Calculated properties

MnAu4Ag [P4/mmm] / hybrid DFT (HSE06) (remark: not the ground state; doubtful: it includes the strain energy of another functional's geometry) / E<sub>f</sub> -0.17 eV/atom